DFT results

MgNi₃ (space group P6₃/mmc), (0001) slab, film 4.1 angstroms in thickness by r²SCAN → surface energy σ 1.63 J/m²